{"formula": "BN", "sg": "P-6m2", "case": "sheet, 2 layers", "measured": "BN (cubic, F-43m): electron affinity = -0.3 eV", "xc": "DFT (LDA)", "remark": "doubtful", "electron affinity [eV]": 1.86}
{"formula": "La2Si3N4O3", "sg": "P-421m", "case": "(100) surface, 7.8 Å film", "xc": "DFT-PBE", "electron affinity [eV]": 1.89}